Calculated properties

DFT (PBEsol) predicts that rhombohedral Bi (#166) (-1.6% biaxial strain in the (11-20) plane) (remark: without LO-TO splitting) has a top optical phonon of 95 cm⁻¹. Experiment gives unstrained Bi (rhombohedral, R-3m) a highest zone-centre phonon of 90 cm⁻¹ (single crystal, 300 K, Raman scattering).
hybrid DFT (HSE06) gives Al3GaAs2PSb (#6) (+1% biaxial strain in the (001) plane) (remark: without LO-TO splitting) a top optical phonon of 410 cm⁻¹.
DFT (r2SCAN) predicts that CuTaSi2 (#129) (remark: without LO-TO splitting) has a top optical phonon of 384 cm⁻¹.
DFT (r2SCAN) predicts that CsSe (#187) (remark: without LO-TO splitting) has a top optical phonon of 251 cm⁻¹.
DFT (PBEsol) predicts that SnAu2Sb (#166) (+0.75% biaxial strain in the (11-20) plane) (remark: without LO-TO splitting) has a top optical phonon of 122 cm⁻¹.
HISS+SOC gives chalcopyrite CuGaTe2 (I-42d) (remark: without LO-TO splitting) a top optical phonon of 216 cm⁻¹.
hybrid DFT (HSE06) predicts that TiHfSi2C4 (#156) (remark: without LO-TO splitting) has a top optical phonon of 851 cm⁻¹.
optB88-vdW predicts that PbP (R3m) (remark: without LO-TO splitting) has a top optical phonon of 243 cm⁻¹.
PET-MAD-S 1.6 (machine-learned potential) gives Na2O (#136) (remark: without LO-TO splitting) a top optical phonon of 360 cm⁻¹.
MACE-MPA-0 (machine-learned potential) predicts that ZnCdMg2O4 (#166) (remark: without LO-TO splitting) has a top optical phonon of 558 cm⁻¹.
DFT (PBEsol) gives ordered Ca0.2Sr0.8 (#166) (remark: without LO-TO splitting) a top optical phonon of 120 cm⁻¹.
DFT (r2SCAN) gives RbCl2F (#123) (remark: without LO-TO splitting) a top optical phonon of 446 cm⁻¹.
DFT (LDA) gives AlLaLi2O4 (#121) (remark: without LO-TO splitting) a top optical phonon of 703 cm⁻¹.
PET-MAD-S 1.6 (machine-learned potential) gives RuZr3 (#71) (remark: without LO-TO splitting) a top optical phonon of 219 cm⁻¹.
rVV10 predicts that InPCl6 (#149) (remark: without LO-TO splitting) has a top optical phonon of 317 cm⁻¹.
DFT (PBEsol) gives TiCrNaS4 (#8) (at 10 GPa) (remark: without LO-TO splitting) a top optical phonon of 440 cm⁻¹.